Simulation summary

orthorhombic MoGeSi (Cmcm), biaxially strained by +2% in the (010) plane by PBEsol (remark: doubtful) -> density of states within about 0.2 eV of the Fermi level 0.130 states/eV per atom